Relaxed structures from a DFT study of N on P's site at the B core of the 30° Shockley partial in BP (F-43m)

They can include metastable forms and reference structures, such as a clean host or a free molecule. Learned potentials proposed many of the starting structures, and made any amorphous part.

The defect in the dipole's cell (B288NP287, charge +1), relaxed in r2SCAN:
576
Lattice="17.1489 -15.7539 0.7958 16.2748 15.7539 -0.6512 0 0 12.8304" pbc="T T T"
P 10.004 7.541 -0.248
B 11.875 8.192 -0.157
B 22.997 8.186 -0.194
P 13.77 4.91 -0.103
P 19.338 4.909 -0.082
B 15.625 5.561 -0.082
B 21.177 5.569 -0.122
P 15.607 7.527 -0.096
P 21.157 7.524 -0.134
B 17.461 8.176 -0.091
P 17.466 10.141 -0.07
P 11.891 10.17 -0.139
B 13.766 10.81 -0.08
B 19.317 10.79 -0.088
P 17.548 2.289 -0.014
B 13.819 2.945 -0.048
B 19.385 2.948 -0.036
B 25.014 2.894 0.02
P 13.812 12.778 -0.016
P 19.341 12.753 -0.036
B 15.685 13.432 0.008
P 10.333 -0.367 0.145
P 15.792 -0.332 0.085
B 12.127 0.314 0.074
B 17.622 0.325 0.066
B 10.367 -2.344 0.242
B 21.475 -2.275 0.212
P 23.42 -5.542 0.36
B 8.579 -5.027 0.379
B 25.289 -4.857 0.448
P 8.58 -3.116 0.374
P 25.293 -2.849 0.401
P 6.72 -5.631 0.468
B 4.904 -2.349 0.572
B 27.188 -2.218 0.724
P 4.956 -0.353 0.703
B 3.173 0.333 0.786
P 32.962 -0.334 0.923
B 31.146 0.338 0.967
P 3.359 2.311 0.959
B 5.26 2.953 1.032
P 27.343 -0.217 1.067
P 5.303 4.924 1.102
B 27.338 2.95 1.277
P 27.57 4.928 1.269
B 7.186 5.554 1.256
B 9.068 8.216 1.321
P 9.143 2.241 1.43
N 25.767 2.43 1.443
P 10.961 4.903 1.423
B 23.938 5.615 1.376
P 23.924 7.55 1.383
B 11.001 2.93 1.489
B 22.143 2.964 1.511
P 16.561 4.907 1.531
P 22.11 4.924 1.468
B 12.824 5.563 1.481
B 18.407 5.56 1.521
P 12.812 7.536 1.463
P 18.387 7.521 1.509
B 14.676 8.183 1.503
B 20.233 8.172 1.481
P 20.231 10.127 1.498
P 14.687 10.152 1.526
B 16.549 10.802 1.543
P 7.673 -0.542 1.598
P 24.108 -0.206 1.644
B 20.406 0.333 1.64
P 14.764 2.288 1.581
P 20.32 2.296 1.569
B 16.609 2.944 1.579
P 16.588 12.768 1.601
B 18.445 13.425 1.594
B 16.812 -12.77 1.748
P 13.026 -0.342 1.712
P 18.576 -0.329 1.672
B 9.383 0.292 1.716
B 14.857 0.324 1.681
P 14.952 -13.432 1.758
P 16.863 -10.806 1.809
B 18.725 -10.152 1.825
P 18.745 -8.183 1.849
B 15.025 -7.542 1.845
P 15.016 -5.576 1.834
B 16.863 -4.917 1.823
P 11.289 -2.98 1.849
P 16.823 -2.952 1.776
B 13.113 -2.306 1.789
B 18.667 -2.294 1.773
B 13.158 -10.174 1.858
P 13.174 -8.204 1.875
B 20.61 -7.529 1.889
P 20.608 -5.553 1.871
B 11.32 -4.939 1.888
B 22.474 -4.883 1.929
P 22.45 -2.9 1.863
B 24.317 -2.186 1.919
B 25.751 0.792 1.911
P 24.352 -8.207 2.028
B 9.498 -7.562 1.971
P 9.491 -5.621 1.976
B 7.649 -2.438 1.965
P 26.232 -5.545 2.092
B 5.8 -4.985 2.096
P 5.81 -3.039 2.127
B 28.111 -4.91 2.244
P 28.145 -2.931 2.312
B 6.026 0.296 2.278
B 30.048 -2.307 2.387
P 2.263 -0.341 2.372
B 0.445 0.333 2.417
P 30.233 -0.329 2.551
B 28.451 0.341 2.626
P 6.211 2.26 2.628
P 28.446 2.327 2.772
B 24.962 3.038 2.795
B 8.129 2.869 2.941
P 8.131 4.872 2.903
P 24.864 4.971 2.933
B 26.697 5.622 2.886
B 10.004 5.551 2.992
P 10.003 7.542 2.959
B 23.004 8.177 3.013
P 11.96 2.277 3.141
P 23.103 2.332 3.081
P 13.768 4.909 3.105
P 19.343 4.908 3.124
B 15.623 5.561 3.126
B 21.183 5.567 3.082
P 15.607 7.527 3.112
P 21.16 7.523 3.073
B 11.874 8.195 3.05
B 17.462 8.177 3.116
P 17.469 10.142 3.136
P 11.888 10.175 3.068
B 13.763 10.811 3.13
B 19.323 10.793 3.119
B 23.094 0.364 3.198
P 17.553 2.29 3.194
B 13.813 2.942 3.162
B 19.39 2.947 3.168
P 13.804 12.78 3.196
P 19.356 12.758 3.168
B 15.676 13.433 3.22
P 17.718 -13.436 3.34
P 15.809 -0.331 3.289
P 21.31 -0.313 3.274
B 12.068 0.314 3.304
B 17.642 0.326 3.269
B 14.027 -12.762 3.367
B 19.593 -12.775 3.364
P 14.089 -10.805 3.439
P 19.647 -10.808 3.429
B 15.941 -10.151 3.42
P 15.957 -8.187 3.444
B 17.811 -7.532 3.447
P 17.802 -5.566 3.435
B 14.09 -4.92 3.438
P 14.051 -2.958 3.394
P 19.617 -2.945 3.4
B 15.886 -2.296 3.368
B 21.464 -2.272 3.421
P 10.232 -0.374 3.376
B 21.522 -10.164 3.489
P 21.545 -8.186 3.508
B 12.264 -7.539 3.49
P 12.253 -5.584 3.479
B 19.657 -4.91 3.455
B 10.352 -2.33 3.455
P 10.426 -8.199 3.551
B 23.416 -7.533 3.599
P 23.424 -5.543 3.565
B 8.554 -4.963 3.593
P 8.54 -3.001 3.59
P 25.313 -2.864 3.603
P 6.719 -5.627 3.679
B 25.295 -4.864 3.65
B 4.937 -2.352 3.777
B 25.805 0.581 3.823
B 27.231 -2.259 3.915
P 5.076 -0.372 3.885
B 3.245 0.323 3.965
P 27.461 -0.291 4.168
P 32.935 -0.334 4.152
B 31.11 0.336 4.199
P 3.371 2.304 4.157
B 5.267 2.944 4.228
P 5.307 4.92 4.304
P 25.807 2.407 4.446
B 27.619 3.033 4.421
P 27.624 4.971 4.462
B 7.188 5.552 4.46
B 9.067 8.216 4.53
P 9.117 2.232 4.647
P 10.955 4.898 4.632
B 23.95 5.568 4.589
P 23.934 7.524 4.593
P 24.19 -0.248 4.738
B 10.989 2.922 4.699
B 22.173 2.968 4.708
P 16.562 4.907 4.738
P 22.113 4.92 4.678
B 12.821 5.56 4.689
B 18.409 5.559 4.727
P 12.811 7.533 4.669
P 18.387 7.519 4.716
B 14.676 8.181 4.71
B 20.232 8.169 4.688
P 20.229 10.124 4.707
P 14.689 10.15 4.732
B 16.551 10.8 4.749
P 14.768 2.289 4.786
P 20.335 2.297 4.772
B 16.611 2.944 4.785
P 16.592 12.767 4.804
B 18.451 13.424 4.795
P 13.043 -0.341 4.901
P 18.571 -0.327 4.895
B 14.867 0.324 4.876
B 20.398 0.334 4.868
P 14.932 -13.434 4.96
B 16.8 -12.771 4.953
P 16.858 -10.806 5.016
B 18.722 -10.152 5.032
P 15.021 -5.569 5.042
B 16.866 -4.913 5.031
P 11.292 -2.982 5.049
P 16.824 -2.949 4.985
B 13.116 -2.306 4.991
B 18.668 -2.292 4.983
B 9.275 0.28 4.985
B 13.186 -10.137 5.061
P 13.192 -8.183 5.082
P 18.743 -8.183 5.056
B 15.035 -7.529 5.053
B 20.608 -7.53 5.096
P 20.606 -5.556 5.078
B 11.322 -4.942 5.089
B 22.472 -4.89 5.134
P 22.448 -2.911 5.063
B 24.314 -2.21 5.103
P 24.352 -8.208 5.235
B 9.5 -7.568 5.166
P 9.492 -5.627 5.164
P 26.229 -5.544 5.303
B 5.795 -4.99 5.308
B 7.623 -2.431 5.262
P 5.797 -3.047 5.354
B 28.108 -4.912 5.46
P 28.143 -2.935 5.534
B 30.036 -2.306 5.605
P 2.291 -0.342 5.557
B 0.471 0.333 5.605
B 5.911 0.313 5.551
P 7.612 -0.538 5.665
P 30.147 -0.322 5.788
P 6.185 2.272 5.85
B 28.298 0.363 5.866
P 28.463 2.338 6
P 8.126 4.876 6.113
B 26.707 5.605 6.094
B 8.118 2.878 6.153
B 24.906 2.967 6.172
P 24.877 4.929 6.179
B 10.002 5.55 6.2
P 10.003 7.54 6.166
B 23.003 8.17 6.215
P 11.971 2.279 6.345
P 23.092 2.317 6.314
P 13.771 4.911 6.313
P 19.342 4.908 6.331
B 15.626 5.561 6.333
B 21.181 5.565 6.289
P 15.608 7.527 6.32
P 21.16 7.519 6.279
B 11.875 8.19 6.257
B 17.462 8.175 6.325
P 17.466 10.14 6.345
P 11.892 10.167 6.275
B 13.766 10.808 6.335
B 19.317 10.788 6.328
B 23.237 0.364 6.389
P 17.554 2.29 6.399
B 13.82 2.945 6.368
B 19.394 2.948 6.373
P 13.813 12.776 6.399
P 19.34 12.752 6.379
B 15.685 13.431 6.423
P 17.723 -13.437 6.54
P 15.795 -0.331 6.5
P 21.384 -0.315 6.464
B 12.127 0.314 6.49
B 17.626 0.325 6.48
B 14.044 -12.769 6.598
B 19.597 -12.778 6.564
P 19.649 -10.811 6.633
B 15.943 -10.151 6.63
P 17.804 -5.564 6.643
B 14.087 -4.919 6.646
P 14.046 -2.957 6.603
P 19.622 -2.942 6.606
B 15.882 -2.296 6.577
B 21.475 -2.277 6.625
P 10.334 -0.367 6.561
P 14.091 -10.804 6.65
B 21.524 -10.168 6.694
P 15.959 -8.185 6.652
P 21.544 -8.19 6.714
B 12.264 -7.539 6.698
B 17.813 -7.531 6.656
P 12.249 -5.583 6.689
B 19.66 -4.909 6.662
B 10.367 -2.345 6.658
P 10.423 -8.201 6.759
B 23.415 -7.536 6.806
P 23.419 -5.546 6.774
B 8.58 -5.03 6.795
P 8.579 -3.117 6.79
P 25.294 -2.856 6.817
P 6.724 -5.641 6.881
B 25.289 -4.861 6.861
B 4.905 -2.351 6.988
B 27.209 -2.251 7.14
P 4.955 -0.354 7.119
B 3.172 0.332 7.2
P 32.96 -0.335 7.337
B 31.143 0.337 7.381
P 3.355 2.311 7.373
B 5.258 2.953 7.447
P 27.363 -0.283 7.501
P 5.301 4.924 7.517
B 27.6 3.022 7.653
P 27.619 4.963 7.681
B 7.184 5.553 7.671
B 9.067 8.214 7.737
P 9.142 2.241 7.845
P 25.772 2.393 7.844
P 10.961 4.903 7.838
B 23.942 5.597 7.798
P 23.928 7.538 7.801
B 11.001 2.93 7.904
B 22.154 2.965 7.926
P 16.564 4.907 7.947
P 22.111 4.922 7.885
B 12.824 5.563 7.897
B 18.412 5.558 7.937
P 12.812 7.536 7.878
P 18.389 7.519 7.924
B 14.676 8.183 7.919
B 20.236 8.168 7.897
P 20.233 10.124 7.913
P 14.687 10.152 7.941
P 7.672 -0.543 8.013
P 14.769 2.289 7.997
P 20.328 2.296 7.983
B 16.617 2.943 7.995
B 16.549 10.801 7.958
P 16.589 12.768 8.017
B 18.445 13.425 8.009
P 13.027 -0.341 8.127
P 18.58 -0.328 8.087
P 24.08 -0.274 8.078
B 9.382 0.291 8.131
B 14.858 0.324 8.096
B 20.412 0.333 8.055
P 14.963 -13.433 8.173
B 16.817 -12.772 8.162
P 16.864 -10.807 8.224
B 18.725 -10.154 8.24
P 15.021 -5.569 8.249
B 16.867 -4.913 8.238
P 16.825 -2.949 8.191
B 13.114 -2.306 8.204
B 18.669 -2.292 8.187
B 13.185 -10.141 8.273
P 13.191 -8.186 8.29
P 18.744 -8.185 8.264
B 15.035 -7.53 8.26
B 20.607 -7.534 8.304
P 20.602 -5.562 8.286
B 11.321 -4.94 8.303
B 22.463 -4.9 8.344
P 11.289 -2.98 8.264
P 22.433 -2.927 8.276
B 24.284 -2.231 8.333
P 24.351 -8.208 8.444
B 9.5 -7.568 8.387
P 9.491 -5.625 8.392
B 7.649 -2.439 8.38
B 25.764 0.536 8.413
P 26.231 -5.547 8.509
B 5.803 -4.993 8.51
P 5.811 -3.044 8.542
B 28.114 -4.92 8.663
P 28.153 -2.948 8.732
B 6.025 0.296 8.693
B 30.053 -2.313 8.805
P 2.263 -0.341 8.786
B 0.445 0.333 8.831
P 30.241 -0.334 8.97
B 28.461 0.338 9.049
P 6.21 2.26 9.043
P 28.51 2.33 9.202
P 8.13 4.872 9.319
B 26.7 5.611 9.308
B 8.129 2.869 9.356
B 24.848 3.1 9.445
P 24.846 5.001 9.405
B 10.004 5.551 9.407
P 10.003 7.542 9.375
B 23.008 8.167 9.434
P 23.067 2.33 9.541
P 13.768 4.909 9.52
P 19.347 4.907 9.542
B 15.625 5.56 9.54
B 21.187 5.564 9.502
P 15.608 7.527 9.526
P 21.163 7.519 9.491
B 11.874 8.193 9.468
B 17.463 8.177 9.531
P 11.888 10.173 9.488
B 13.763 10.81 9.547
B 19.323 10.792 9.533
B 23.094 0.352 9.632
P 11.961 2.277 9.556
P 17.562 2.29 9.613
B 13.815 2.942 9.576
B 19.405 2.946 9.591
P 17.47 10.142 9.551
P 13.807 12.778 9.614
P 19.357 12.757 9.583
B 15.678 13.432 9.636
P 15.81 -0.33 9.705
P 21.307 -0.317 9.695
B 12.068 0.314 9.719
B 17.644 0.326 9.685
P 17.715 -13.437 9.759
B 14.067 -12.763 9.803
B 19.591 -12.776 9.782
P 19.646 -10.809 9.846
B 15.947 -10.149 9.838
P 14.052 -2.958 9.809
P 19.614 -2.948 9.816
B 15.887 -2.296 9.784
B 21.46 -2.28 9.837
P 10.232 -0.374 9.79
P 14.098 -10.802 9.859
B 21.521 -10.165 9.905
P 15.96 -8.185 9.86
P 21.543 -8.189 9.924
B 12.266 -7.539 9.906
B 17.813 -7.532 9.864
P 12.254 -5.584 9.896
P 17.802 -5.566 9.851
B 14.091 -4.92 9.853
B 19.655 -4.913 9.871
B 10.352 -2.331 9.87
P 10.427 -8.204 9.968
B 23.415 -7.537 10.015
P 23.42 -5.548 9.981
B 8.555 -4.964 10.008
P 8.54 -3.002 10.005
P 25.305 -2.872 10.019
P 6.721 -5.633 10.096
B 25.293 -4.868 10.067
B 4.938 -2.353 10.191
B 27.233 -2.267 10.327
P 5.076 -0.373 10.3
B 25.803 0.527 10.303
B 3.245 0.323 10.379
P 27.48 -0.305 10.6
P 32.94 -0.334 10.567
B 31.119 0.335 10.617
P 3.371 2.304 10.573
B 5.267 2.944 10.644
P 5.307 4.92 10.72
B 27.614 3.022 10.831
P 27.621 4.962 10.884
B 7.188 5.552 10.876
B 9.067 8.216 10.947
P 25.808 2.366 10.977
P 10.955 4.898 11.047
B 23.948 5.578 11.046
P 23.932 7.531 11.033
P 9.117 2.232 11.061
B 10.989 2.922 11.114
P 22.114 4.921 11.106
B 12.821 5.559 11.104
B 18.409 5.559 11.143
P 12.811 7.533 11.085
P 18.387 7.519 11.131
B 14.676 8.181 11.126
B 20.232 8.17 11.104
P 14.689 10.15 11.147
P 20.229 10.124 11.122
P 24.179 -0.271 11.176
P 14.768 2.289 11.2
P 20.342 2.296 11.213
B 16.612 2.944 11.2
B 22.184 2.968 11.165
P 16.563 4.907 11.153
B 16.551 10.8 11.164
P 16.593 12.767 11.22
B 18.451 13.424 11.21
P 13.043 -0.341 11.316
P 18.569 -0.327 11.312
B 14.867 0.324 11.29
B 20.394 0.332 11.289
P 14.937 -13.435 11.398
B 16.803 -12.771 11.383
P 16.858 -10.807 11.435
B 16.866 -4.914 11.447
P 16.823 -2.95 11.401
B 13.117 -2.306 11.406
B 18.667 -2.292 11.4
B 9.274 0.281 11.4
B 18.722 -10.153 11.45
B 13.184 -10.141 11.48
P 13.19 -8.186 11.499
P 18.743 -8.184 11.473
B 15.034 -7.531 11.469
B 20.607 -7.532 11.513
P 15.021 -5.57 11.458
P 20.604 -5.559 11.494
B 11.322 -4.942 11.505
P 11.292 -2.981 11.464
P 22.442 -2.919 11.48
B 24.305 -2.224 11.524
B 9.5 -7.568 11.585
P 9.492 -5.626 11.58
B 22.468 -4.895 11.55
P 24.352 -8.208 11.651
P 26.229 -5.543 11.72
B 5.795 -4.989 11.723
B 7.623 -2.431 11.677
P 5.797 -3.046 11.768
B 28.107 -4.908 11.88
P 28.139 -2.925 11.953
B 30.036 -2.304 12.021
P 2.293 -0.342 11.973
B 0.474 0.333 12.022
B 5.911 0.314 11.965
P 7.612 -0.537 12.08
P 30.159 -0.321 12.205
B 28.319 0.359 12.278
P 6.186 2.273 12.265
P 28.404 2.33 12.44
P 8.126 4.876 12.529
B 26.702 5.61 12.514
B 8.119 2.878 12.568
P 24.894 4.903 12.636
B 10.002 5.551 12.615
B 23.223 0.359 12.81
P 11.97 2.278 12.759
P 23.133 2.308 12.781
P 21.378 -0.316 12.883
P 17.728 -13.436 12.961
B 14.01 -12.769 13.035
B 19.601 -12.777 12.982
P 19.65 -10.81 13.05
B 15.937 -10.154 13.048
P 14.046 -2.958 13.018
P 19.622 -2.943 13.024
B 15.88 -2.297 12.992
P 14.081 -10.81 13.07
B 21.524 -10.167 13.11
P 15.956 -8.189 13.069
P 21.546 -8.188 13.13
B 12.261 -7.541 13.113
B 17.811 -7.532 13.072
P 12.248 -5.584 13.105
P 17.803 -5.566 13.059
B 14.086 -4.92 13.061
B 19.659 -4.909 13.079
P 10.422 -8.199 13.175
B 23.416 -7.534 13.222
